Within the static χ⁽²⁾, static, by perturbation theory, monoclinic BaSi$_{2}$O$_{4}$(OH)$_{2}$·2H$_{2}$O [P2$_{1}$/c, No. 14] is found to have a zero-frequency NLO coefficient d for co-polarized fields, maximized over direction of 0.00 pm/V and a static powder SHG coefficient of 0.00 pm/V.